Simulation summary

Task: estimate the r2SCAN+rVV10 result for a gain peak (mostly the N-H stretch of hydrogen-bonded NH bonded to two Si) in the infrared difference spectrum (after less before, reacting groups only, field normal to the surface, 20 cm-1 line width) of the step N-H* + SiPh(OMe)3 → N-SiPh(OMe)2* + MeOH on β-Si3N4(0001) with 6.0 NH2 and 6.0 NH per nm² (1.5 nm² cell) (remark: not checked against measurements; the product may have lower forms).
Answer: IR band strength gained per cell, quoted for a single line with the same peak height 65 km/mol

Q: What does r2SCAN+rVV10 give for a gain peak (mostly the C-H stretch of CH bonded to two C and Hf) in the infrared difference spectrum (after less before, reacting groups only, field normal to the surface, 20 cm-1 line width) of the step O-H* + HfCp2Me2 → O-Hf(C5H5)2Me* + CH4 on alpha-cristobalite SiO2 (101) surface carrying 4.9 × 10¹⁴ single silanols/cm² (cell covering 1.6 square nanometres) (remark: not checked against measurements; the product may have lower forms)?
A: The IR band strength gained per cell, quoted for a single line with the same peak height is 2.7 km/mol.